First-principles data

We ran DFT (PBEsol) on Sc3Pt2Ga3 (P-62m) and found that its formation enthalpy is -0.91 eV/atom.
When La4CoSb2 (Cmmm) is calculated with hybrid DFT (HSE06), the formation enthalpy is -0.74 eV/atom.
When Zr2GeSiO8 (C2) is calculated with DFT (PBEsol), the formation enthalpy is -2.77 eV/atom.
We ran DFT (PBEsol) on Zr3Zn4In2 (C2/m) and found that its formation enthalpy is -0.32 eV/atom.
When ordered CsKTe0.75Se0.25 (I4mm) is calculated with PET-OMat-S (machine-learned potential), the formation enthalpy is -1.05 eV/atom.
We ran optPBE-vdW on Ta2NbWC3 (R3m) (remark: doubtful: it includes the strain energy of another functional's geometry) and found that its formation enthalpy is -0.47 eV/atom.
We ran DFT (PBEsol) on CuHg3Co4S8 (R-3m) and found that its formation enthalpy is -0.32 eV/atom.
We ran MACE-MPA-0 (machine-learned potential) on BaCuSbSe3 (P21/m) and found that its formation enthalpy is -0.84 eV/atom.